- DyPdIn (space group P-62m): r²SCAN distance between the nearest palladium and indium atoms 2.75 Å, distance between the nearest dysprosium and palladium atoms 3.00 Å
- CaAlSnH (space group P3m1): r²SCAN distance between the nearest aluminum and hydrogen atoms 1.71 Å, distance between the nearest calcium and hydrogen atoms 2.57 Å, distance between the nearest aluminum and tin atoms 2.64 Å
- CaTaIr (space group P4/nmm): r²SCAN distance between the nearest tantalum and iridium atoms 2.56 Å, distance between the nearest calcium and iridium atoms 3.23 Å
- Ba2CuPoO6 (space group Fm-3m): r²SCAN distance between the nearest copper and oxygen atoms 2.04 Å, distance between the nearest polonium and oxygen atoms 2.09 Å, distance between the nearest barium and oxygen atoms 2.92 Å
- Ce2MgPd3Si4 (space group P-4m2): r²SCAN distance between the nearest palladium and silicon atoms 2.43 Å, distance between the nearest magnesium and silicon atoms 2.62 Å, distance between the nearest cerium and silicon atoms 3.19 Å
- FeCoPt (space group P63/mmc): r²SCAN distance between the nearest iron and cobalt atoms 2.38 Å, nearest-neighbour spacing d(Pt–Pt) 2.61 Å
- Y5HfIr6 (space group Cmmm): r²SCAN distance between the nearest hafnium and iridium atoms 2.83 Å, distance between the nearest yttrium and iridium atoms 2.88 Å
- HfTiCo2Ir2Al2 (space group P-4m2): r²SCAN distance between the nearest cobalt and aluminum atoms 2.60 Å, distance between the nearest titanium and cobalt atoms 2.60 Å, distance between the nearest iridium and aluminum atoms 2.61 Å, distance between the nearest titanium and iridium atoms 2.61 Å, distance between the nearest hafnium and iridium atoms 2.67 Å
- Zr2Ta3Rh (space group P63/mmc): r²SCAN distance between the nearest tantalum and rhodium atoms 2.70 Å, distance between the nearest zirconium and tantalum atoms 3.09 Å
- BaRu4P12 (space group Im-3): r²SCAN nearest-neighbour spacing d(P–P) 2.26 Å, distance between the nearest ruthenium and phosphorus atoms 2.38 Å, distance between the nearest barium and phosphorus atoms 3.16 Å
- Fe3Rh2 (space group P4/mmm): r²SCAN nearest-neighbour spacing d(Fe–Fe) 2.51 Å, distance between the nearest iron and rhodium atoms 2.57 Å
- Sc4AuS2 (space group Cmcm): r²SCAN distance between the nearest scandium and sulfur atoms 2.54 Å, distance between the nearest scandium and gold atoms 2.78 Å
- Sc2Zr4N3S3 (space group C2/c): r²SCAN distance between the nearest scandium and nitrogen atoms 2.24 Å, distance between the nearest zirconium and nitrogen atoms 2.27 Å, distance between the nearest scandium and sulfur atoms 2.63 Å
- SrPb2NpO6 (space group R3): r²SCAN+U distance between the nearest neptunium and oxygen atoms 2.07 Å, distance between the nearest strontium and oxygen atoms 2.43 Å, distance between the nearest lead and oxygen atoms 2.53 Å
- KTaCl6 (potassium hexachlorotantalate(V)) (space group C2/c): r²SCAN+rVV10 distance between the nearest tantalum and chlorine atoms 2.35 Å, distance between the nearest potassium and chlorine atoms 3.42 Å
- TlCeHgSe3 (space group Cmcm): r²SCAN+rVV10 distance between the nearest mercury and selenium atoms 2.61 Å, distance between the nearest cerium and selenium atoms 2.99 Å, distance between the nearest thallium and selenium atoms 3.27 Å
- Fr2LiHoBr6 (space group Fm-3m): r²SCAN+rVV10 distance between the nearest lithium and bromine atoms 2.74 Å, distance between the nearest holmium and bromine atoms 2.76 Å, distance between the nearest francium and bromine atoms 3.89 Å
- SrGaF6 (space group R-3m): r²SCAN distance between the nearest gallium and fluorine atoms 1.88 Å, distance between the nearest strontium and fluorine atoms 2.58 Å
- Cs2PuBr5Cl (space group I4mm): r²SCAN+rVV10 distance between the nearest plutonium and chlorine atoms 2.59 Å, distance between the nearest plutonium and bromine atoms 2.75 Å, distance between the nearest cesium and bromine atoms 3.84 Å
- SrZnBi2 (space group Pnma): r²SCAN+rVV10 distance between the nearest zinc and bismuth atoms 2.85 Å, nearest-neighbour spacing d(Bi–Bi) 3.08 Å, distance between the nearest strontium and bismuth atoms 3.45 Å
- CsPbI2Br (space group I4/mcm): r²SCAN+rVV10 distance between the nearest lead and bromine atoms 2.98 Å, distance between the nearest lead and iodine atoms 3.16 Å, distance between the nearest cesium and iodine atoms 3.89 Å
- CaY3Ga2 (space group Pmc21): r²SCAN distance between the nearest yttrium and gallium atoms 2.98 Å, distance between the nearest calcium and gallium atoms 3.15 Å
- NbPd4Pt2 (space group P1): r²SCAN distance between the nearest niobium and palladium atoms 2.64 Å, distance between the nearest niobium and platinum atoms 2.66 Å, nearest-neighbour spacing d(Pd–Pd) 2.68 Å
- YbAl2C2 (space group P-3m1): r²SCAN distance between the nearest aluminum and carbon atoms 2.05 Å, distance between the nearest ytterbium and carbon atoms 2.65 Å
- Sm2Re3Si5 (space group P4/mnc): r²SCAN distance between the nearest rhenium and silicon atoms 2.46 Å, distance between the nearest samarium and silicon atoms 2.87 Å
- Rb3Ag2FeF9 (space group P-3m1): r²SCAN+U distance between the nearest iron and fluorine atoms 1.94 Å, distance between the nearest silver and fluorine atoms 2.22 Å, distance between the nearest rubidium and fluorine atoms 2.95 Å
- Mg4RhPt3 (space group I4/mmm): r²SCAN distance between the nearest magnesium and platinum atoms 2.69 Å, distance between the nearest magnesium and rhodium atoms 2.69 Å
- CaNi4As3 (space group P4/mmm): r²SCAN distance between the nearest nickel and arsenic atoms 2.32 Å, distance between the nearest calcium and arsenic atoms 3.11 Å
- Cs2CeY2S6 (space group C2/m): r²SCAN+rVV10 distance between the nearest cerium and sulfur atoms 2.73 Å, distance between the nearest yttrium and sulfur atoms 2.75 Å, distance between the nearest cesium and sulfur atoms 3.50 Å
- RhPd8Au2 (space group C2/m): r²SCAN nearest-neighbour spacing d(Pd–Pd) 2.76 Å, distance between the nearest rhodium and gold atoms 2.78 Å, distance between the nearest rhodium and palladium atoms 2.78 Å
- C26H20N2S6 (space group P-1): r²SCAN+rVV10 distance between the nearest carbon and hydrogen atoms 1.08 Å, nearest-neighbour spacing d(C–C) 1.36 Å, distance between the nearest carbon and nitrogen atoms 1.36 Å, distance between the nearest carbon and sulfur atoms 1.65 Å
- Pd3Au (space group Pmmn): r²SCAN nearest-neighbour spacing d(Pd–Pd) 2.76 Å, distance between the nearest palladium and gold atoms 2.78 Å